Computed values

When the (20$\bar{1}$) surface of monoclinic LaN$_2$ (lanthanum nitride) [C2/c, monoclinic] is calculated with r2SCAN, the electron work function is 2.26 eV.
We ran r2SCAN on the (20$\bar{1}$) surface of monoclinic Sc$_2$CoSi$_2$ (scandium cobalt silicide) [C2/m, monoclinic] and found that its electron work function is 3.21 eV.
We ran r²SCAN+rVV10 on the (301) surface of orthorhombic Zr$_3$BeP$_2$ (zirconium beryllium phosphide) [Pnma, orthorhombic] and found that its electron work function is 3.59 eV.
When the (012) surface of orthorhombic intermetallic LaPd$_2$Au [Pmma, orthorhombic] is calculated with r2SCAN, the electron work function is 3.68 eV.
We ran r2SCAN on the (210) surface of monoclinic La$_4$Ge$_5$Si$_2$ [P2/m, monoclinic] and found that its electron work function is 3.44 eV.
When the (031) surface of orthorhombic intermetallic Gd$_3$Pt [Pnma, orthorhombic] is calculated with r2SCAN, the electron work function is 3.41 eV.
When the (10$\bar{1}$7) surface of rhombohedral LuHfN$_2$ (lutetium hafnium nitride) [R$\bar{3}$m, rhombohedral] is calculated with r2SCAN, the electron work function is 2.79 eV.
We ran r²SCAN+rVV10 on the (110) surface of cubic Ca$_3$PdN (calcium palladium nitride) [Pm$\bar{3}$m, cubic] and found that its electron work function is 2.66 eV.
When the (021) surface of orthorhombic Sc$_2$Pt$_3$Si$_5$ (scandium platinum silicide) [Ibam, orthorhombic] is calculated with r2SCAN, the electron work function is 4.56 eV.
When the (102) surface of tetragonal intermetallic Ti$_2$CuIn [P4/mmm, tetragonal] is calculated with r²SCAN+rVV10, the electron work function is 4.23 eV.
We ran r2SCAN on the (101) surface of D022 vanadium trialuminide [I4/mmm, tetragonal] and found that its electron work function is 4.37 eV.
We ran r2SCAN on the (100) surface of monoclinic intermetallic La$_3$RhIr [C2/m, monoclinic] and found that its electron work function is 2.55 eV.
When the (010) surface of orthorhombic Sr$_3$Pd$_2$P$_3$ (strontium palladium phosphide) [Cmcm, orthorhombic] is calculated with r2SCAN, the electron work function is 3.10 eV.
We ran r2SCAN on the (010) surface of Zr2TiN2 [C2/m] and found that its electron work function is 3.37 eV.
When the (113) surface of monoclinic Pd$_7$Se$_2$ (palladium selenide) [P2$_1$/c, monoclinic] is calculated with r²SCAN+rVV10, the electron work function is 5.05 eV.
When the (211) surface of cubic intermetallic V$_2$TcRu [Fm$\bar{3}$m, cubic] is calculated with r2SCAN, the electron work function is 4.10 eV.
When the (105) surface of CoPt4 [I4/mmm] is calculated with r2SCAN, the electron work function is 5.47 eV.
When the (001) surface of ZrTe3 [P21/m] is calculated with r²SCAN+rVV10, the electron work function is 5.01 eV.
We ran r2SCAN on the (0001) surface of hexagonal Lu$_3$C$_2$Sb [P6$_3$/mmc, hexagonal] and found that its electron work function is 4.70 eV.
When the (111) surface of cubic Ba$_3$InN (barium indium nitride) [Pm$\bar{3}$m, cubic] is calculated with r2SCAN, the electron work function is 2.44 eV.
We ran r2SCAN on the (041) surface of CaPtZn2 [Cmcm] and found that its electron work function is 3.48 eV.
When the (210) surface of TiRhSn [F-43m] is calculated with r2SCAN, the electron work function is 4.36 eV.
We ran r2SCAN on the (201) surface of orthorhombic YPtGe (yttrium platinum germanide) [Pnma, orthorhombic] and found that its electron work function is 3.56 eV.
When the (111) surface of cubic La$_3$TiO (lanthanum titanium oxide) [Pm$\bar{3}$m, cubic] is calculated with r²SCAN+rVV10, the electron work function is 3.22 eV.